1. alpha-quartz SiO2, complex formed by substitutional F on the O site and substitutional Sn on the Si site, charge 0, spin 1/2, about C1 symmetry, nucleus: O with 2 Si at 1.62 to 1.63 Å, 2.75 Å from the atom with the most spin: HSE ¹⁷O principal hyperfine coupling constant (smallest in magnitude) -64.9 MHz, ¹⁷O principal hyperfine coupling constant (middle by magnitude) -65.1 MHz, ¹⁷O HFC principal value A_ii (greatest in magnitude) -93.6 MHz, core-polarization contribution to the ¹⁷O isotropic hyperfine coupling constant 6.51 MHz
2. aqueous-phase [Ta(H3SiO4)2(OH)3(H2O)], distorted octahedral, singlet, ligand bound by 2 O, protonated at O ×6; ligand, in any protonation state: silicate: B3LYP-D4/C-PCM with no outer waters highest harmonic frequency 3824 cm⁻¹
3. wurtzite Al0.75Sc0.25N with La on 8.33% of the cation sites, (0001) film at +2% biaxial strain, one quasi-random Al32Sc12La4N48 cell: r²SCAN (remark: not checked against measurements) a 3.362 angstrom, c-axis lattice parameter 5.000 angstrom
4. amorphous oxide with a metal composition of In:Ga:Zn = 2:1:2, O atom (neighbours In at 2.07 Å (which has 5 O), In at 2.13 Å (5 O), In at 2.15 Å (5 O), Zn at 2.20 Å (4 O)), defect-free, quenched sample 3, 1 eV broadening, energy scale calibrated to ZnO's measured peak: LAK with a full core hole on r²SCAN geometries (remark: not checked against measurements; a learned potential made the glass) σ_peak (O K-edge absorption, 1st of 3 peaks) 1.19 Mb, oxygen K-edge photoabsorption cross section at peak 2 of 3 0.64 Mb, O K-edge XAS peak height (absolute cross section, 3rd of 3 peaks) 0.63 Mb